Calculated properties

## Mg<sub>3</sub>ZnAl<sub>3</sub>Ge<sub>2</sub> [P-62m, #189]
r²SCAN results
bulk modulus B: 72 GPa

## V<sub>2</sub>CrFe [P4/mmm, #123]
r²SCAN results
bulk modulus B: 122 GPa

## Ta2Fe3Ga [P63/mmc]
r²SCAN results
bulk modulus B: 188 GPa

## Ti3Ru [Immm]
r²SCAN results
bulk modulus B: 156 GPa

## LaPd<sub>4</sub>Ga<sub>6</sub> [P-6m2, #187]
r²SCAN results
bulk modulus B: 119 GPa

## Ag7Ga3 [C2/m]
r²SCAN results
bulk modulus B: 95 GPa

## CaInF<sub>5</sub> [C2/c, #15]
r²SCAN results
bulk modulus B: 72 GPa

## SrAg(SeO<sub>3</sub>)<sub>2</sub> [C2/c, #15]
r²SCAN results
bulk modulus B: 47 GPa

## SrIrGe2 [Cmcm]
r²SCAN results
bulk modulus B: 92 GPa

## FeRh4Ga3 [P4/mmm]
r²SCAN results
bulk modulus B: 216 GPa

## Zr<sub>8</sub>C<sub>5</sub> [R-3m, #166]
r²SCAN results
bulk modulus B: 159 GPa

## MnAu5 [P-62m]
r²SCAN results
bulk modulus B: 141 GPa